| Formula | Symmetry | Method | Result |
|---|---|---|---|
| CaMgPt2Al2 | P-3m1 | r²SCAN | Fermi-level DOS including spin-orbit effects 0.40 per eV per atom; atomization energy per atom with SOC 4.47 eV atom⁻¹ |
| Co3(PO4)4 | P21/c | r2SCAN+U | energy above hull (E_hull) 179 meV atom⁻¹; density ρ 3.21 g/cm^3 |